Calculated properties

Si dangling bond with three Si back-bonds in the near-interface region of Si(001) covered by SiO2, 0.7 Å into the Si from interface 2, total charge 0, reaction: Si-F + H2O → Si-OH + HF; HISS + transition-state theory with a kT/h prefactor (remark: one path at one site in one model; not checked against measurements); log10 of the zero-point-corrected forward rate per second (at 125 °C): -1.9; log10 of the zero-point-corrected forward rate per second (at 400 °C): 4.4; log10 of the zero-point-corrected reverse rate per second (at 125 °C): 0.9; log10 of the zero-point-corrected reverse rate per second (at 400 °C): 6.0
normal Ge-O bond close to the Ge(001)/GeO2 interface, 1.4 Å into the amorphous GeO2 from interface 1, total charge 0, reaction: Ge-O + H2 → Ge-H + H-O; HSE06 + transition-state theory with a kT/h prefactor (remark: one path at one site in one model; may include a change elsewhere in the stack; not checked against measurements); log10 of the zero-point-corrected forward rate per second (at 125 °C): -6.6; log10 of the zero-point-corrected forward rate per second (at 400 °C): 1.6; log10 of the zero-point-corrected reverse rate per second (at 125 °C): -8.0; log10 of the zero-point-corrected reverse rate per second (at 400 °C): 0.8
near-interface Si dangling bond with three O back-bonds at SiO2/Si-strained Si0.75Ge0.25(110), 4.3 Å into the amorphous SiO2 from interface 2, total charge 0, reaction: Si-H + HCl → Si-Cl + H2; RPBE + transition-state theory with a kT/h prefactor (remark: one path at one site in one model; the reactants have a lower arrangement; not checked against measurements); log10 of the zero-point-corrected forward rate per second (at 125 °C): 2.8; log10 of the zero-point-corrected forward rate per second (at 400 °C): 7.1
near-interface Si dangling bond (back bonds: 2 Si, 1 O) in Al2O3 on Si(001), 0.6 Å into the Si from interface 1, the upper (001) face of Si against Al2O3, total charge -1, reaction: Si-H + H in a bond of the channel → bare Si + H2; HISS + transition-state theory with a kT/h prefactor (remark: one path at one site in one model; the bonds that change differ from those named; the same calculation in HSE06 missed its lab check); log10 of the zero-point-corrected forward rate per second (at 125 °C): -3.5; log10 of the zero-point-corrected forward rate per second (at 400 °C): 3.4; log10 of the zero-point-corrected reverse rate per second (at 125 °C): -1.6; log10 of the zero-point-corrected reverse rate per second (at 400 °C): 4.5
regular Si-N bond near the nitrided SiO2/4H-SiC interface on the polar faces, 1.6 Å into the amorphous SiO2 from interface 1, the Si face, (0001), of 4H-SiC against nitrided SiO2, total charge 0, reaction: Si-N + HF → Si-F + H-N; HSE06 + transition-state theory with a kT/h prefactor (remark: one path at one site in one model; may include a change elsewhere in the stack; not checked against measurements); log10 of the zero-point-corrected forward rate per second (at 125 °C): -1.6; log10 of the zero-point-corrected forward rate per second (at 400 °C): 4.6; log10 of the zero-point-corrected reverse rate per second (at 125 °C): -1.9; log10 of the zero-point-corrected reverse rate per second (at 400 °C): 4.4